Task: estimate the r2SCAN result for dichromium tritelluride [P-31c].
Answer: E_form -0.46 eV/atom

Q: What does PBE give for WB6 (tungsten boride) [Pnnm]?
A: The E_form is 0.29 eV/atom.

Task: estimate the r2SCAN result for SrNi2Sb2 [I4/mmm].
Answer: E_form -0.56 eV/atom

Q: What does r2SCAN+rVV10 give for potassium lead chloride [Cmmm]?
A: The E_form is -1.56 eV/atom.

Q: What does PBE give for UTaN3 (uranium tantalum nitride) [Pnma]?
A: The E_form is -1.20 eV/atom.

Task: estimate the r2SCAN result for Li4As2Se3 [P2/c].
Answer: E_form -0.95 eV/atom

Q: What does r2SCAN give for the Lu-Os compound LuOs2 [P63/mmc] (non-spin-polarized)?
A: The E_form is -0.41 eV/atom.

Task: estimate the r2SCAN result for AlSi2P5 [P21].
Answer: E_form -0.27 eV/atom

Task: estimate the PBEsol result for Li3SbS4 [R3c].
Answer: E_form -0.81 eV/atom

Q: What does r2SCAN give for CaNb3O6 (calcium niobium oxide) [P-62m]?
A: The E_form is -2.87 eV/atom.

Task: estimate the PBE result for lanthanum oxyselenide [P-3m1].
Answer: E_form -3.09 eV/atom

Task: estimate the HSE06 result for Cs2CoO3 (cesium cobalt oxide) [Cmcm].
Answer: E_form -1.28 eV/atom

Q: What does PBE give for Cs2BaTe2 (cesium barium telluride) [Cmc21]?
A: The E_form is -1.27 eV/atom.

Q: What does PBE give for Ti2Ta6O11 (titanium tantalum oxide) [P-3m1]?
A: The E_form is -2.39 eV/atom.

Task: estimate the r2SCAN result for the Fe-Zn compound FeZn3 [I4/mmm].
Answer: E_form 0.04 eV/atom

Q: What does PBE give for Li9Al [R-3m]?
A: The E_form is -0.04 eV/atom.